DFT results

crystal  system  theory  remark  mean surface M–(μ_5-N) bond distance [Å]  average net atomic charge (Bader) of surface nitrogen with 5 cation neighbors [e]
(100) slab in vacuum with 4 cation layers cleaved from bulk rock-salt AlN (space group Fm-3m)  bare  r²SCAN+rVV10  not checked against measurements  2.02  -2.43